Relaxed structures from a DFT study of an ordered monolayer of the alcohol C8H18O (R-OH → RO* + H*, R = octyl, H* on a surface anion) on bare AlN(10-10)

They can include metastable forms, forms that only their symmetry keeps from distorting, and reference structures, such as a clean host or a free molecule. Many lattices were held, and may come from another functional. Learned potentials proposed many of the starting structures, and made any amorphous part.

A slab (24 Al, 16 C, 36 H, 24 N and 2 O atoms), relaxed in rev-vdW-DF2 with the first 24 atoms held:
102
Lattice="8.2133 4.3864 0 -2.3426 4.3864 0 0 0 42" pbc="T T F"
N 0.482 2.393 1
N 3.22 3.856 1
N 5.958 5.318 1
Al 1.306 0.851 1.201
Al 4.044 2.313 1.201
Al 6.782 3.775 1.201
Al -1.162 2.178 1.763
Al 1.576 3.64 1.763
N -2.057 3.853 1.84
Al 4.313 5.102 1.763
N 0.681 5.315 1.84
N 3.419 6.777 1.84
N -0.898 1.683 3.64
N 1.839 3.146 3.64
N 4.577 4.608 3.64
Al -0.01 0.019 3.68
Al 2.728 1.481 3.68
Al 5.466 2.944 3.68
Al 0.197 2.927 4.512
Al 2.935 4.389 4.512
N -0.699 4.605 4.535
Al 5.672 5.851 4.512
N 2.039 6.067 4.535
N 4.776 7.529 4.535
Al 1.365 0.742 6.345
Al 4.098 2.202 6.346
N 0.48 2.422 6.33
N 3.197 3.874 6.336
N 5.944 5.341 6.331
Al 6.842 3.662 6.352
Al -1.166 2.209 7.216
N -2.06 3.884 7.239
Al 4.291 5.124 7.22
N 3.394 6.799 7.239
Al 1.56 3.66 7.259
N 0.666 5.34 7.257
Al 2.721 1.484 9.048
N -0.88 1.678 9.02
N 4.577 4.598 9.035
Al 5.513 2.95 9.068
N 1.828 3.146 9.084
Al 8.177 4.372 9.072
Al 5.634 5.949 9.734
N -0.687 4.586 9.912
N 2.049 6.048 9.9
N 4.786 7.515 9.902
Al 0.175 2.903 10.001
Al 2.943 4.383 9.967
H -0.938 4.927 10.858
H 1.869 6.418 10.851
O 0.176 2.21 11.601
O 3.316 3.88 11.603
H 4.76 5.385 11.944
H 5.93 3.242 12.246
C 4.219 4.54 12.466
H 2.462 1.565 12.741
H 1.093 3.66 12.799
C 0.625 2.659 12.873
C 5.256 3.591 13.051
H 3.659 5.043 13.282
H 4.718 2.706 13.442
C 1.637 1.688 13.468
H 1.16 0.696 13.59
H -0.249 2.751 13.552
H 6.59 5.134 13.788
H 5.505 7.395 14.044
C 6.069 4.236 14.173
H 2.692 3.161 14.639
H 1.666 5.36 14.649
C 2.216 2.175 14.796
C 4.745 7.672 14.8
H 5.379 4.596 14.962
H 4.235 6.729 15.08
C 0.895 5.602 15.407
H 1.398 2.35 15.523
H 0.403 4.64 15.646
H 0.069 0.423 15.774
H -0.986 2.667 15.98
C 5.426 8.252 16.039
H 4.404 2.737 16.403
H 3.368 4.96 16.5
C 1.576 6.161 16.656
C 6.418 7.296 16.697
H 6.991 4.146 16.777
H 5.913 6.335 16.912
C 2.611 5.219 17.267
H 3.152 2.018 17.417
H 2.124 4.264 17.543
H -0.691 4.424 17.776
H 0.636 2.262 17.945
C -1.186 3.459 17.988
H 3.809 6.751 18.208
H 5.113 4.576 18.37
C 3.315 5.804 18.492
C -0.19 2.5 18.636
H 6.214 8.074 18.702
H -0.674 1.548 18.907
C 4.34 4.854 19.106
H 2.557 6.073 19.251
H 3.86 3.921 19.445
H 0.252 2.926 19.551
H 4.85 5.305 19.972

A slab (24 Al, 16 C, 36 H, 24 N and 2 O atoms), relaxed in rev-vdW-DF2 with the first 24 atoms held:
102
Lattice="-7.8182 1.4622 0 -0.3952 -5.8486 0 0 0 42" pbc="T T F"
N -2.651 -4.917 1
N -7.731 -1.993 1
N -4.993 -0.531 1
Al -6.907 -3.536 1.201
Al -4.17 -2.074 1.201
Al -1.432 -0.612 1.201
Al -1.557 -3.671 1.763
N -5.19 -3.458 1.84
N -2.452 -1.996 1.84
Al -6.638 -0.746 1.763
Al -3.9 0.716 1.763
N -7.532 0.928 1.84
N -1.293 -4.165 3.64
N -6.374 -1.241 3.64
N -3.636 0.221 3.64
Al -0.405 -5.829 3.68
Al -5.485 -2.905 3.68
Al -2.747 -1.443 3.68
Al -2.936 -4.384 4.512
N -6.57 -4.168 4.535
Al -0.198 -2.921 4.512
N -3.832 -2.706 4.535
N -1.094 -1.244 4.535
Al -5.279 0.003 4.512
N -2.668 -4.888 6.331
Al -6.849 -3.649 6.346
N -7.736 -1.97 6.329
Al -1.372 -0.714 6.341
N -5.011 -0.513 6.337
Al -4.111 -2.188 6.353
Al -4.321 -5.11 7.227
Al -1.563 -3.633 7.207
N -5.216 -3.434 7.245
N -2.453 -1.958 7.237
N -7.547 0.945 7.248
Al -6.647 -0.734 7.263
Al -0.396 -5.832 9.037
N -1.284 -4.17 9.013
N -3.627 0.209 9.045
Al -5.454 -2.89 9.079
Al -2.77 -1.47 9.061
N -6.384 -1.236 9.086
Al -2.992 -4.26 9.711
N -6.557 -4.198 9.886
N -3.827 -2.705 9.882
N -1.083 -1.252 9.919
Al -0.209 -2.95 9.99
Al -5.248 -0.019 10.012
H -6.734 -3.882 10.855
H -1.243 -0.982 10.903
O -0.305 -3.66 11.573
O -5.01 -0.188 11.722
H -3.399 -1.488 11.942
H -3.042 -4.864 12.208
C -3.969 -0.725 12.509
H -6.472 -2.25 12.833
H -7.178 0.116 12.769
C -7.555 -2.007 12.858
C -3.045 0.362 13.051
H -0.989 -1.8 13.363
H -4.415 -1.259 13.376
C -7.733 -0.596 13.408
H -8.039 -2.725 13.547
H -2.159 -0.115 13.509
H -4.934 -4.017 13.6
H -2.753 -2.894 14.045
C -4.111 -4.58 14.079
H -7.069 -4.252 14.822
C -3.151 -3.62 14.779
C -7.235 -0.491 14.85
H -4.191 0.618 14.842
H -6.189 -0.852 14.896
H -2.275 -4.184 15.154
H -0.513 -0.16 15.365
C -7.295 0.919 15.435
H -7.823 -1.177 15.489
H -4.704 -2.347 15.588
C -3.802 -2.881 15.947
H -2.609 -1.075 15.944
C -2.877 -1.887 16.649
H -4.168 -3.624 16.683
H -6.714 -2.764 16.942
H -1.925 -2.387 16.915
C -6.835 0.983 16.89
H -5.785 0.638 16.952
H -0.559 -4.574 17.43
C -7.335 -3.476 17.517
H -7.426 0.265 17.49
H -4.494 -0.87 17.65
H -2.861 -5.214 17.848
C -3.503 -1.284 17.908
H -3.694 -2.093 18.638
C -2.646 -0.196 18.553
H -1.662 -0.59 18.857
C -6.914 -3.444 18.987
H -5.86 -3.773 19.069
H -6.459 -1.314 19.109
H -3.131 0.225 19.448
H -7.509 -4.188 19.55
H -0.309 -3.19 19.568
C -7.078 -2.065 19.625
H -6.785 -2.07 20.687

A slab (24 Al, 16 C, 36 H, 24 N and 2 O atoms), relaxed in rev-vdW-DF2 with the first 24 atoms held:
102
Lattice="8.2133 4.3864 0 -2.3426 4.3864 0 0 0 42" pbc="T T F"
N 0.482 2.393 1
N 3.22 3.856 1
N 5.958 5.318 1
Al 1.306 0.851 1.201
Al 4.044 2.313 1.201
Al 6.782 3.775 1.201
Al -1.162 2.178 1.763
Al 1.576 3.64 1.763
N -2.057 3.853 1.84
Al 4.313 5.102 1.763
N 0.681 5.315 1.84
N 3.419 6.777 1.84
N -0.898 1.683 3.64
N 1.839 3.146 3.64
N 4.577 4.608 3.64
Al -0.01 0.019 3.68
Al 2.728 1.481 3.68
Al 5.466 2.944 3.68
Al 0.197 2.927 4.512
Al 2.935 4.389 4.512
N -0.699 4.605 4.535
Al 5.672 5.851 4.512
N 2.039 6.067 4.535
N 4.776 7.529 4.535
Al 1.38 0.743 6.343
N 0.497 2.424 6.308
Al 6.828 3.664 6.339
N 5.913 5.323 6.31
Al 4.102 2.202 6.365
N 3.21 3.887 6.374
Al -1.176 2.202 7.125
N 6.14 8.247 7.187
Al 1.555 3.654 7.286
Al 4.308 5.129 7.288
N 0.676 5.346 7.265
N 3.406 6.812 7.296
N 7.323 6.022 8.841
Al -2.281 4.419 8.994
Al 5.456 2.955 9.089
N 1.805 3.115 9.127
Al 0.331 5.807 9.104
N 4.605 4.646 9.176
Al 0.036 2.897 9.881
N -0.711 4.553 9.903
Al 5.816 5.941 9.903
N 2.038 6.054 9.944
N 4.799 7.532 9.923
Al 2.898 4.365 10.031
H 1.792 6.394 10.89
H 4.771 7.902 10.886
O 7.104 6.304 11.254
O 3.07 3.791 11.686
H 0.892 1.197 12.504
H 4.191 5.363 12.514
C -0.967 2.235 12.649
H -0.665 3.297 12.726
H 5.464 3.248 12.823
C 3.655 4.424 12.802
H 6.272 6.518 13.163
C 0.098 1.334 13.264
H 7.885 4.715 13.447
C 4.631 3.491 13.514
H 2.863 4.74 13.517
H 4.104 2.536 13.708
H 1.183 2.869 14.318
H 0.191 5.128 14.36
C 0.717 1.89 14.544
H 5.672 5.034 14.63
C 5.19 4.057 14.819
H 4.667 7.279 14.777
C 1.768 0.952 15.134
H -0.067 2.091 15.302
H -1.044 4.364 15.368
H 4.357 4.265 15.518
C 3.855 7.513 15.494
H 3.368 6.546 15.723
H 2.945 2.459 16.146
H 1.909 4.699 16.24
C 2.449 1.499 16.387
H 7.288 4.678 16.53
H 6.282 6.925 16.699
C 6.809 3.71 16.767
C 1.127 4.925 16.993
H 1.68 1.742 17.145
H 0.635 3.958 17.21
C 5.489 7.175 17.43
H 6.003 3.943 17.49
H 5.006 6.214 17.69
H 2.277 6.422 18.044
H 3.591 4.242 18.137
C 1.785 5.457 18.265
H -1.599 4.348 18.414
H -0.26 2.197 18.629
C 6.129 7.778 18.681
C 2.8 4.487 18.865
H 1.001 5.681 19.012
H 2.319 3.54 19.157
C -1.064 2.464 19.336
H 5.337 8.032 19.409
H 6.677 5.91 19.663
H 3.287 4.908 19.76
H -0.594 2.93 20.216

A slab (16 Al, 8 C, 18 H, 16 N and 1 O atoms), relaxed in rev-vdW-DF2 with the first 16 atoms held:
59
Lattice="5.4756 2.9243 0 -2.3426 4.3864 0 0 0 42" pbc="T T F"
N 0.482 2.393 1
N 3.22 3.856 1
Al 1.306 0.851 1.201
Al 4.044 2.313 1.201
Al -1.162 2.178 1.763
Al 1.576 3.64 1.763
N -2.057 3.853 1.84
N 0.681 5.315 1.84
N -0.898 1.683 3.64
N 1.839 3.146 3.64
Al -0.01 0.019 3.68
Al 2.728 1.481 3.68
Al 0.197 2.927 4.512
Al 2.935 4.389 4.512
N -0.699 4.605 4.535
N 2.039 6.067 4.535
Al 1.365 0.74 6.345
N 0.471 2.414 6.326
N 3.207 3.879 6.339
Al 4.105 2.198 6.353
Al -1.166 2.208 7.225
Al 1.552 3.661 7.224
N -2.062 3.882 7.244
N 0.658 5.336 7.243
N 1.829 3.128 9.046
Al 2.766 1.481 9.074
N -0.878 1.676 9.05
Al 3.103 7.293 9.076
Al 2.88 4.488 9.716
N -0.686 4.581 9.905
N 2.046 6.053 9.901
Al 0.193 2.912 9.987
H -0.891 4.93 10.86
O 0.473 2.371 11.631
H 1.568 4.136 11.999
H 3.119 2.125 12.101
C 1.269 3.175 12.497
C 2.533 2.469 12.975
H 3.684 4.288 13.247
H 0.66 3.49 13.369
H 2.245 1.566 13.546
H 2.985 6.853 13.518
C 3.398 3.393 13.834
C 4.67 2.734 14.369
H 2.797 3.767 14.687
H 0.21 1.658 14.833
H 2.068 6.169 14.872
H -0.468 4.135 15.095
C -0.048 0.711 15.345
C -1.123 4.471 15.922
H 4.751 3.917 16.176
H 2.257 1.949 16.259
H -1.385 3.555 16.486
H 1.614 4.477 16.584
C -0.338 5.421 16.828
C 0.939 4.8 17.394
H 1.353 1.366 17.658
H 0.712 3.91 18.004
H 1.493 5.511 18.026

A slab (16 Al, 8 C, 18 H, 16 N and 1 O atoms), relaxed in rev-vdW-DF2 with the first 16 atoms held:
59
Lattice="-5.0804 2.9243 0 -0.3952 -5.8486 0 0 0 42" pbc="T T F"
N -4.994 -0.531 1
N -2.256 0.931 1
Al -4.17 -2.074 1.201
Al -1.432 -0.612 1.201
Al -1.557 -3.671 1.763
N -2.452 -1.996 1.84
Al -3.9 0.716 1.763
N -4.794 2.39 1.84
N -1.293 -4.165 3.64
N -3.636 0.221 3.64
Al -0.405 -5.829 3.68
Al -2.747 -1.443 3.68
Al -2.936 -4.384 4.512
Al -0.198 -2.921 4.512
N -3.832 -2.706 4.535
N -1.094 -1.244 4.535
Al -1.378 -0.714 6.344
N -5 -0.517 6.331
N -2.273 0.964 6.338
Al -4.104 -2.195 6.354
Al -1.561 -3.637 7.227
N -2.453 -1.961 7.244
Al -3.924 0.735 7.229
N -4.821 2.408 7.239
N -1.281 -4.173 9.048
Al -5.45 -2.907 9.064
Al -2.767 -1.47 9.075
N -3.637 0.211 9.057
Al -2.998 -4.259 9.715
N -3.834 -2.706 9.881
N -1.078 -1.269 9.904
Al -5.26 -0.036 10.002
H -1.212 -1.031 10.9
O -5.09 -0.329 11.706
H -2.469 -4.627 11.871
H -5.152 -2.382 12.065
C -0.394 -4.343 12.516
C -1.898 -4.332 12.797
H -2.205 -3.287 12.993
H -4.95 -1.34 13.488
H -1.9 -0.456 13.63
H -4.079 0.825 13.56
C -1.96 0.607 13.937
C -3.378 0.938 14.408
H -3.808 -3.841 14.698
H -1.253 0.719 14.782
H -0.874 -2.604 15.163
H -3.781 -0.987 15.314
C -3.845 0.085 15.587
C -0.191 -2.511 16.031
H -0.242 -1.447 16.339
H -3.153 0.218 16.441
H -2.828 -3.139 16.752
H -0.652 -4.454 16.858
C -0.701 -3.393 17.171
C -2.127 -3.044 17.598
H -2.189 -2.004 17.96
H -5.098 -0.377 18.036
H -2.485 -3.703 18.406

A slab (16 Al, 8 C, 18 H, 16 N and 1 O atoms), relaxed in rev-vdW-DF2 with the first 16 atoms held:
59
Lattice="5.4756 2.9243 0 -2.3426 4.3864 0 0 0 42" pbc="T T F"
N 0.482 2.393 1
N 3.22 3.856 1
Al 1.306 0.851 1.201
Al 4.044 2.313 1.201
Al -1.162 2.178 1.763
Al 1.576 3.64 1.763
N -2.057 3.853 1.84
N 0.681 5.315 1.84
N -0.898 1.683 3.64
N 1.839 3.146 3.64
Al -0.01 0.019 3.68
Al 2.728 1.481 3.68
Al 0.197 2.927 4.512
Al 2.935 4.389 4.512
N -0.699 4.605 4.535
N 2.039 6.067 4.535
Al 4.104 2.202 6.347
N 0.469 2.417 6.337
N 3.21 3.877 6.324
Al 1.367 0.736 6.355
Al 1.572 3.671 7.219
Al 4.29 5.123 7.224
N 0.676 5.345 7.245
N 3.397 6.799 7.249
N 1.862 3.142 9.036
N 4.567 4.589 9.047
Al 0.033 0.02 9.083
Al 2.707 1.448 9.079
Al 0.15 3.024 9.714
N -0.686 4.588 9.909
N 2.049 6.051 9.917
Al 2.934 4.379 9.987
H 1.848 6.407 10.871
O 3.171 3.803 11.621
H -1.28 3.297 12.253
C 2.966 4.537 12.82
H 2.001 5.089 12.784
C -1.384 2.602 13.111
H -0.428 2.047 13.203
H 2.879 3.817 13.658
H -0.434 5.13 13.833
H 2.858 6.872 14.263
C -1.649 3.421 14.374
C -0.557 4.442 14.694
H 0.414 3.92 14.809
H 3.703 5.663 15.238
H 2.742 2.556 15.473
H 0.523 1.395 15.829
C 1.486 0.862 15.957
C 2.577 1.866 16.324
H 1.194 5.718 16.47
H -1.01 4.551 16.805
H 3.541 4.388 17.134
H 1.305 3.226 17.422
C 2.256 2.681 17.578
C 3.364 3.666 17.949
H 4.315 3.14 18.133
H 2.075 1.989 18.422
H 3.114 4.24 18.855

A slab (40 Al, 16 C, 36 H, 40 N and 2 O atoms), relaxed in rev-vdW-DF2 with the first 40 atoms held:
134
Lattice="-1.9475 10.235 0 -7.8182 1.4622 0 0 0 42" pbc="T T F"
N -2.256 0.931 1
N -7.336 3.856 1
N -4.598 5.318 1
N -1.861 6.78 1
N -6.941 9.704 1
Al -6.512 2.313 1.201
Al -3.774 3.775 1.201
Al -1.037 5.237 1.201
Al -6.117 8.161 1.201
Al -3.379 9.623 1.201
Al -1.162 2.178 1.763
N -4.794 2.39 1.84
N -2.057 3.852 1.84
Al -6.243 5.102 1.763
Al -3.505 6.564 1.763
N -7.137 6.777 1.84
N -4.399 8.239 1.84
Al -8.585 9.489 1.763
Al -5.847 10.951 1.763
N -9.48 11.163 1.84
N -0.898 1.683 3.64
N -5.979 4.608 3.64
N -3.241 6.07 3.64
N -8.321 8.994 3.64
N -5.583 10.456 3.64
Al -0.01 0.019 3.68
Al -5.09 2.944 3.68
Al -2.352 4.406 3.68
Al -7.433 7.33 3.68
Al -4.695 8.792 3.68
Al -2.541 1.465 4.512
N -6.175 1.681 4.535
N -3.437 3.143 4.535
Al -7.621 4.389 4.512
Al -4.884 5.851 4.512
N -8.517 6.067 4.535
Al -2.146 7.314 4.512
N -5.78 7.529 4.535
N -3.042 8.991 4.535
Al -7.226 10.238 4.512
N -2.268 0.96 6.335
N -7.346 3.872 6.327
N -4.616 5.343 6.34
Al -8.79 6.589 6.345
N -1.871 6.8 6.323
Al -3.323 9.518 6.345
N -6.952 9.723 6.339
Al -6.45 2.196 6.353
Al -3.717 3.662 6.356
Al -6.054 8.041 6.353
Al -3.919 0.756 7.212
Al -1.165 2.215 7.223
N -4.815 2.422 7.247
N -2.06 3.886 7.233
Al -6.266 5.113 7.24
Al -3.512 6.596 7.217
N -7.152 6.795 7.246
N -4.405 8.273 7.247
Al -8.608 9.505 7.22
N -9.504 11.179 7.239
N -0.884 1.677 9.036
N -3.226 6.075 9.031
N -8.315 8.966 9.039
Al -7.781 1.489 9.059
Al -5.088 2.927 9.136
Al -2.378 4.38 9.057
N -6.006 4.592 9.075
Al -7.376 7.319 9.081
Al -4.711 8.74 9.08
N -5.562 10.434 9.069
Al -2.593 1.605 9.727
Al -4.929 5.933 9.736
Al -7.292 10.334 9.72
N -6.173 1.655 9.906
N -3.436 3.154 9.89
N -8.512 6.058 9.882
N -5.759 7.507 9.93
N -3.022 8.969 9.892
Al -7.639 4.375 10.013
Al -2.124 7.295 9.955
H -8.681 6.366 10.856
H -3.128 9.216 10.887
H -1.923 0.756 11.48
O -1.85 6.888 11.631
O -7.627 4.096 11.733
H -3.924 5.054 11.695
H -7.427 2.084 12.224
H -5.366 9.201 12.321
H -3.707 7.459 12.433
C -1.681 1.222 12.479
C -7.998 2.992 12.517
H -2.269 2.152 12.553
C -2.87 6.745 12.607
H -2.56 4.625 12.691
C -3.418 5.322 12.655
H -5.076 3.136 13.094
H -6.89 7.387 13.194
H -6.192 10.533 13.163
C -5.403 9.764 13.277
C -4.05 10.433 13.532
H -7.749 3.205 13.574
H -5.337 5.572 13.624
H -2.446 6.994 13.602
H -3.271 9.649 13.602
C -4.378 5.053 13.81
H -7.89 8.627 13.949
C -4.646 3.562 14.022
H -8.357 5.526 14.043
C -7.025 7.961 14.133
H -3.682 3.041 14.188
H -6.282 1.412 14.368
C -5.774 8.795 14.402
H -2.117 0.701 14.517
H -4.92 8.112 14.577
H -3.962 5.486 14.741
H -1.634 5.182 14.894
C -8.516 6.072 14.99
H -6.504 3.875 15.076
C -5.579 3.281 15.2
C -5.947 1.804 15.348
C -7.337 6.999 15.282
H -5.901 9.363 15.344
H -6.437 6.394 15.495
H -1.935 8.482 15.493
H -5.044 1.221 15.614
H -0.843 3.869 15.794
H -7.927 2.161 16.129
H -5.114 3.644 16.137
H -7.536 7.578 16.202
C -7.042 1.547 16.385
C -9.395 10.311 16.47
H -8.541 9.68 16.765
H -2.383 8.688 17.203
H -6.702 1.902 17.375

A slab (40 Al, 16 C, 36 H, 40 N and 2 O atoms), relaxed in rev-vdW-DF2 with the first 40 atoms held:
134
Lattice="-13.2937 -1.4621 0 -0.3952 -5.8486 0 0 0 42" pbc="T T F"
N -5.389 -6.379 1
N -13.207 -4.917 1
N -2.651 -4.917 1
N -10.469 -3.455 1
N -7.731 -1.993 1
Al -12.383 -6.46 1.201
Al -9.645 -4.998 1.201
Al -6.907 -3.536 1.201
Al -4.17 -2.074 1.201
Al -1.432 -0.612 1.201
N -10.665 -6.383 1.84
Al -4.295 -5.133 1.763
N -7.927 -4.92 1.84
Al -12.113 -3.671 1.763
Al -1.557 -3.671 1.763
N -5.19 -3.458 1.84
Al -9.376 -2.209 1.763
N -13.008 -1.996 1.84
N -2.452 -1.996 1.84
Al -6.638 -0.747 1.763
N -4.031 -5.627 3.64
N -11.849 -4.165 3.64
N -1.293 -4.165 3.64
N -9.112 -2.703 3.64
N -6.374 -1.241 3.64
Al -10.961 -5.829 3.68
Al -0.405 -5.829 3.68
Al -8.223 -4.367 3.68
Al -5.485 -2.905 3.68
Al -2.747 -1.443 3.68
N -12.045 -7.092 4.535
Al -5.674 -5.846 4.512
N -9.308 -5.63 4.535
Al -2.936 -4.384 4.512
N -6.57 -4.168 4.535
Al -10.754 -2.921 4.512
Al -0.198 -2.921 4.512
N -3.832 -2.706 4.535
Al -8.017 -1.459 4.512
N -1.094 -1.244 4.535
N -5.395 -6.35 6.329
N -13.227 -4.906 6.333
N -2.653 -4.894 6.327
N -10.492 -3.434 6.338
Al -4.103 -2.179 6.34
N -7.741 -1.971 6.338
Al -1.369 -0.726 6.343
Al -12.323 -6.581 6.359
Al -9.59 -5.11 6.36
Al -6.848 -3.649 6.353
Al -7.051 -6.551 7.198
N -10.678 -6.356 7.243
Al -4.294 -5.09 7.201
N -7.939 -4.886 7.249
Al -12.147 -3.663 7.237
N -5.191 -3.417 7.239
Al -9.401 -2.177 7.208
N -13.039 -1.98 7.247
N -2.461 -1.982 7.242
Al -1.559 -3.664 7.263
N -4.019 -5.63 9.004
N -11.865 -4.2 9.05
Al -2.732 -1.445 9.022
Al -13.658 -7.285 9.082
Al -10.948 -5.858 9.13
Al -8.208 -4.398 9.137
N -1.296 -4.166 9.086
Al -5.509 -2.94 9.062
N -9.1 -2.73 9.056
N -6.354 -1.25 9.051
Al -5.72 -5.706 9.704
Al -10.83 -2.839 9.712
Al -8.079 -1.349 9.718
N -12.033 -7.124 9.884
N -9.297 -5.643 9.923
N -6.559 -4.154 9.921
N -3.819 -2.717 9.887
N -1.096 -1.262 9.9
Al -13.475 -4.409 10.042
Al -2.928 -4.405 9.969
H -3.951 -2.454 10.874
H -1.245 -0.96 10.88
H -4.667 -0.648 11.484
O -2.945 -4.917 11.645
O -13.285 -4.552 11.751
H -11.341 -5.228 12.112
H -4.8 -4.032 12.11
H -12.942 -7.141 12.3
H -6.631 -2.003 12.299
C -4.855 -6.138 12.535
C -4.094 -4.816 12.464
C -12.324 -5.118 12.624
H -6.853 -5.367 12.816
H -3.785 -1.078 12.925
C -12.738 -6.486 13.164
C -6.179 -6.107 13.287
C -6.452 -1.634 13.335
H -8.495 -3.569 13.375
H -3.793 -4.531 13.491
H -12.178 -4.414 13.469
H -1.025 -1.081 13.508
H -1.457 -4.431 13.623
H -8.523 -1.044 13.593
H -11.863 -6.921 13.687
H -5.747 -2.361 13.784
C -0.646 -5.002 14.107
C -7.765 -1.659 14.116
H -5.996 -5.753 14.319
C -8.303 -3.072 14.348
C -0.754 -0.559 14.447
H -2.808 -2.391 14.604
H -10.168 -5.136 14.669
H -10.389 -2.595 14.663
H -7.517 -3.673 14.847
H -13.224 -2.618 14.889
H -3.118 -5.726 15.021
H -0.38 -4.461 15.038
H -7.604 -1.174 15.097
C -9.572 -3.106 15.202
C -1.95 -0.571 15.401
C -10.007 -4.523 15.57
H -4.78 -3.719 15.624
C -2.584 -1.95 15.596
H -4.581 -1.213 15.971
H -10.946 -4.524 16.145
H -1.854 -2.637 16.063
H -9.4 -2.52 16.124
H -9.238 -5.024 16.181
H -2.042 -6.01 16.385
C -3.862 -1.914 16.437
C -4.52 -3.284 16.604
H -3.842 -3.993 17.106
H -5.446 -3.223 17.197
H -3.633 -1.488 17.432

A slab (40 Al, 16 C, 36 H, 40 N and 2 O atoms), relaxed in rev-vdW-DF2 with the first 40 atoms held:
134
Lattice="-1.9475 10.235 0 -7.8182 1.4622 0 0 0 42" pbc="T T F"
N -2.256 0.931 1
N -7.336 3.856 1
N -4.598 5.318 1
N -1.861 6.78 1
N -6.941 9.704 1
Al -6.512 2.313 1.201
Al -3.774 3.775 1.201
Al -1.037 5.237 1.201
Al -6.117 8.161 1.201
Al -3.379 9.623 1.201
Al -1.162 2.178 1.763
N -4.794 2.39 1.84
N -2.057 3.852 1.84
Al -6.243 5.102 1.763
Al -3.505 6.564 1.763
N -7.137 6.777 1.84
N -4.399 8.239 1.84
Al -8.585 9.489 1.763
Al -5.847 10.951 1.763
N -9.48 11.163 1.84
N -0.898 1.683 3.64
N -5.979 4.608 3.64
N -3.241 6.07 3.64
N -8.321 8.994 3.64
N -5.583 10.456 3.64
Al -0.01 0.019 3.68
Al -5.09 2.944 3.68
Al -2.352 4.406 3.68
Al -7.433 7.33 3.68
Al -4.695 8.792 3.68
Al -2.541 1.465 4.512
N -6.175 1.681 4.535
N -3.437 3.143 4.535
Al -7.621 4.389 4.512
Al -4.884 5.851 4.512
N -8.517 6.067 4.535
Al -2.146 7.314 4.512
N -5.78 7.529 4.535
N -3.042 8.991 4.535
Al -7.226 10.238 4.512
N -2.28 0.95 6.311
N -7.337 3.872 6.307
Al -8.793 6.591 6.343
N -1.871 6.798 6.324
Al -3.322 9.516 6.344
Al -6.446 2.19 6.352
Al -3.726 3.666 6.358
N -4.627 5.348 6.361
Al -6.049 8.04 6.365
N -6.935 9.728 6.355
Al -1.182 2.216 7.152
N -2.066 3.894 7.225
Al -3.51 6.605 7.226
Al -8.594 9.495 7.218
N -9.49 11.155 7.219
Al -3.895 0.765 7.257
N -4.818 2.425 7.261
Al -6.283 5.099 7.256
N -7.159 6.788 7.261
N -4.404 8.282 7.267
N -0.886 1.639 8.865
Al -7.783 1.478 9.021
N -3.219 6.082 9.046
N -8.307 8.964 9.046
Al -2.394 4.378 9.052
N -6.053 4.567 9.148
Al -7.38 7.308 9.097
Al -4.711 8.767 9.108
N -5.522 10.481 9.147
Al -5.076 2.913 9.154
Al -4.936 5.927 9.728
Al -7.278 10.345 9.731
Al -2.458 1.646 9.882
N -6.193 1.659 9.92
N -3.437 3.169 9.902
Al -7.774 4.277 9.945
N -8.512 6.023 9.931
N -5.76 7.505 9.925
N -3.013 8.977 9.917
Al -2.117 7.309 9.975
H -8.743 6.383 10.875
H -3.108 9.319 10.886
O -1.095 1.969 11.293
O -1.765 6.841 11.636
H -4.388 6.708 11.933
H -3.452 1.504 12.044
H -1.905 3.486 12.48
C -1.596 2.426 12.566
C -2.494 7.266 12.773
H -2.66 8.368 12.75
C -2.806 1.579 12.947
C -3.85 6.57 12.897
H -3.699 5.483 13.042
H -6.62 6.603 13.059
H -2.485 0.551 13.206
H -5.527 1.45 13.168
H -0.793 2.352 13.323
H -1.889 7.072 13.68
H -3.881 3.237 13.795
H -4.868 8.244 13.79
C -3.69 2.175 14.041
C -6.131 6.514 14.05
C -4.746 7.16 13.983
C -5.033 1.451 14.16
H -1.098 5.015 14.301
H -6.021 5.43 14.254
H -1.937 10.175 14.268
H -6.81 10.623 14.424
H -6.12 3.153 14.928
H -7.178 8.216 14.871
H -3.164 2.167 15.013
H -4.251 7.078 14.97
C -7.026 7.146 15.117
C -5.973 2.086 15.186
C -7.335 1.396 15.27
C -8.386 6.467 15.273
H -8.234 5.4 15.528
H -4.269 10.001 15.463
H -9.135 10.564 15.529
H -3.364 4.913 15.601
H -0.659 1.622 15.989
H -1.626 6.713 16.068
H -6.499 7.129 16.091
H -5.494 2.077 16.184
C -0.465 0.573 16.285
C -1.448 5.655 16.342
C -3.737 10.059 16.427
C -2.786 4.943 16.54
H -3.57 9.024 16.77
H -2.634 3.901 16.866
H -4.408 10.548 17.151
H -7.78 2.087 17.269
H -3.406 5.445 17.3
H -8.714 7.142 17.299
